Simulation summary

* MgCaSi2O6 [C2/c, no. 15], substitutional nitrogen impurity at the oxygen site, Wyckoff position 8f (0.15, 0.49, 0.43): HSE06 (+/0) thermodynamic transition level above the valence band edge 1.29 eV, (+/0) thermodynamic transition level below the conduction band edge 5.21 eV, (0/−) thermodynamic transition level above the valence band edge 2.83 eV, (0/−) thermodynamic transition level below the conduction band edge 3.68 eV
* Zr0.5Th0.5Ge2 [Cmcm, no. 63], disordered solid solution: r²SCAN ΔHf -0.58 eV/atom
* lead magnesium bromide (PbMg3Br8) [R-3m, no. 166]: r2SCAN+rVV10 calculated direct band gap 4.17 eV, calculated Eg (with SOC) 3.17 eV
* CdCON2H4Cl2 [P-1, no. 2], substitutional silicon impurity at the nitrogen site, 2i Wyckoff site with reduced coordinates (0.23, 0.84, 0.42): r2SCAN+rVV10 with HSE06 band edges (+/−) thermodynamic transition level above the valence band edge 3.18 eV, (+/−) thermodynamic transition level below the conduction band edge 2.08 eV
* stannite SnHgCu2Te4, hydrogen in an interstitial position, optimal growth conditions for forming the defect: r2SCAN+rVV10 with HSE06 band edges defect formation energy at mid-gap 1.61 eV
* Pb6B10O21 [P-1, no. 2], lead monovacancy, 2i Wyckoff site with reduced coordinates (0.34, 0.14, 0.7): r2SCAN with HSE06 band edges (remark: further charges may be stable) ZPL position for electron capture by a center of charge -1 2.99 eV, Franck-Condon shift dFC for capture of an electron by a center of charge -1 1.19 eV, average phonon energy for electron capture in charge state -1 96 meV, classical ΔEb for nonradiative electron capture at charge -1 0.69 eV, PL band maximum ħω_max for radiative capture of a CBM electron in charge state -1 1.80 eV, emission FWHM at 300 K for electron capture in charge state -1 0.82 eV
* diamond cubic Si, tellurium-arsenic pair (Te(Si)–As(Si)): HSE06 E_bind for Fermi level at the valence band maximum (positive means attraction) -0.95 eV, E_bind for Fermi level in the middle of the gap (positive means attraction) 0.12 eV, E_bind for Fermi level at the conduction band minimum (positive means attraction) 0.72 eV, E_bind for neutral defects (positive means attraction) 0.72 eV
* Sr3Ta4O12 [Im-3], (110) surface, ending in 3 O (out of 4 O) over Sr2Ta2O2: r²SCAN work function 3.47 eV
* orthorhombic Sr2Ge [Pnma], (101) surface, ending in Sr over SrGe, from the bulk band edges: HSE06 conduction band minimum below the vacuum level 1.71 eV
* Al2O3 [Pna21], Mg on Al's site, site 4a at 0.18 0.66 0.01, in the growth that favours it most: r2SCAN with HSE06 band edges (remark: further charges may be stable) defect formation energy of the 0 charge state for EF at the valence band edge 1.42 eV, defect formation energy of the -1 charge state for EF at the valence band edge 3.37 eV
* Ba(ClO4)2·3H2O [P63/m, no. 176], (10-12) facet, terminated by O (out of OH2) over OH (out of ClO3H), ClO2 (out of ClO3H), O, 2 O, 2 H (out of OH2) and Cl, from the bulk band edges: HSE06 ionization potential (IP) 9.41 eV
* barium magnesium telluride (BaMgTe2) [Pnma, no. 62], substitutional iodine impurity at the tellurium site, Wyckoff position 4c at (0.13, 0.25, 0.75), growth conditions giving the defect its lowest formation energy: r2SCAN+rVV10 with HSE06 band edges defect formation energy at mid-gap -0.19 eV